α-cristobalite SiO2(101) surface with 4.9 single silanol groups/nm², reaction Y-O-H* + AlMe3 → Y-O-AlMe2* + CH4 (next cycle's ligand exchange; following O-H* + YCp3 → O-Y(C5H5)2* + CpH and then O-Y(C5H5)2* + H2O → O-Y(C5H5)(OH)* + CpH and then O-Y(C5H5)(OH)* + H2O → O-Y(OH)2* + CpH; the grafted Y is bonded to three O and one OH of the surface), 1.63 nm² cell by HSE06-D3(BJ)//r2SCAN+rVV10 (remark: not checked against measurements; a surface group had already gained or lost an atom, unlike in the equation; the starting fragment isn't quite the equation's) => adsorption energy before reaction (negative if bound) -2.03 eV, reaction energy (from the separated reactants to the separated products) -2.44 eV, reaction energy (from the separated reactants to the adsorbed products, before desorption) -2.54 eV, desorption energy of the gaseous product 0.10 eV
V_O–F complex near the Si(001)/Si4O5N2 interface, 1.5 Å into the amorphous Si4O5N2 from interface 1 by DFT-HSE06 (remark: one site in one model; not checked against measurements) => binding energy (positive if bound) relative to interstitial F 4.7 Å into the amorphous Si4O5N2 (Fermi level at the VBM of Si) 1.91 eV, binding energy (positive if bound) relative to interstitial F 4.7 Å into the amorphous Si4O5N2 (Fermi level at mid-gap of Si) 0.78 eV
bare tetragonal SrTiO3(001), SrO-ended, ordered monolayer of the amine C18H39N (R-NH2 → RNH2*, R = octadecyl), 3.3 molecules per nm², 1 per cell by r2SCAN+rVV10 on rev-vdW-DF2 geometries (remark: this kind of calculation missed its lab check; such changes were mostly too negative) => change in work function on coating (the step in the vacuum level, with no band bending) 0.27 eV
5-atom Zn cluster on bare β-Si3N4(0001), lowest form found, unreacted with the surface by DFT-PBEsol (remark: the same calculation in r2SCAN+rVV10 missed its lab check; the surface is metastable, as it has a lower form) => energy per atom relative to the bulk metal -0.34 eV, binding energy per atom against free atoms (positive if bound) 1.92 eV, energy to split into adsorbed clusters of 3 and 2 atoms -0.18 eV
baddeleyite (zirconium dioxide), C–Si complex (C_O–Si_Zr), charge +3, spin 1/2, on the O site with 3 Zr at a mean 2.09 Å, about C1 symmetry, nucleus: Si with 4 O at 1.71 to 1.84 Å and 1 C at 1.85 Å, part of the defect, 1.85 Å from the atom with the most spin by r2SCAN on HSE06 geometries => net spin on the atom (in its Voronoi cell) 0.021 electrons
one Sn atom adsorbed on Si(111) with each topmost Si atom capped by a single Cl by r2SCAN+rVV10 in VASP (remark: this method missed its lab check on barriers; a lower route may have been missed; the adatom is metastable, as it's lower once it enters or rearranges the surface; may depend on the cell and k-mesh) => hopping diffusion barrier in the easiest direction 0.429 eV
clean (111) facet of bixbyite-structured In2O3, F atom (in F5Mo; bonded to Mo, and to In of the surface; F-Mo 2.07 Å, F-surface In 2.17 Å) of reacted MoF6 (split into F5MoO (with O from the slab, on In) and F (on In)), coverage 0.56 per nm² by r2SCAN ΔSCF on r2SCAN+rVV10 geometries (remark: not checked against measurements; other products may be lower) => core-level F 1s binding-energy shift (relative to F bonded to Mo in gaseous MoF6) -2.97 eV, initial-state part of the F 1s shift (relative to F bonded to Mo in gaseous MoF6) -2.07 eV, final-state (screening) part of the F 1s shift (relative to F bonded to Mo in gaseous MoF6) -0.90 eV
F at a subsurface interstitial site of the N-terminated ε-phase TaN(10-11) surface, the most weakly bound atom of an adsorbed layer of 4.8 F atoms/nm² (4 per cell), with the others left on the surface, most stable site up to 2.15 Å deep by rev-vdW-DF2 (remark: metastable, as a structure with a displaced host atom lies lower) => vibrational frequency of F in the fixed host (lowest of three modes) 501 cm⁻¹, vibrational frequency of F in the fixed host (middle of three modes) 521 cm⁻¹, vibrational frequency of F in the fixed host (highest of three modes) 557 cm⁻¹